{"formula": "Sn2SrTe3", "sg": "P-3m1, no. 164", "xc": "DFT (PBEsol)", "remark": "doubtful", "mean electronic dielectric constant ε∞": 17.52, "mean long-wavelength refractive index": 4.186}